Simulation summary

* ReSTe in P-6m2, No. 187, P = 2 GPa: PBE+D3(BJ) change in volume -3.991 %
* NbSn2S6 in P-3m1, at 2 GPa: rVV10 change in volume -4.732 %
* WMo2N3 in P6_3/mmc, No. 194, P = 7.5 GPa: r²SCAN change in volume -1.893 %
* titanium monoaluminide (TiAl) in P-6m2, No. 187, P = 4 GPa: GGA-PBEsol change in volume -3.354 %
* anti-ThCr2Si2-type Er2BiO2 in I4/mmm, No. 139, P = 4 GPa: GGA-PBEsol change in volume -5.524 %
* Pb2HgSe3 in P-3m1, No. 164, P = 6 GPa: GGA-PBE change in volume -9.175 %
* PbHgSeTe in R3m, No. 160, P = 0.5 GPa: r²SCAN change in volume -3.923 %
* TiWO5 in I4mm, No. 107, P = 4 GPa: r²SCAN change in volume -2.828 %
* CoPd3 in P4/mmm, at 4 GPa: GGA-PBEsol change in volume -1.945 %
* klockmannite CuSe in P63/mmc, at 3 GPa: GGA-PBEsol change in volume -3.505 %
* Ga3AlN2As2 in P3m1, at 5 GPa: GGA-PBE change in volume -5.094 %
* high tridymite (silicon(IV) oxide), P = 4 GPa: r²SCAN change in volume -2.396 %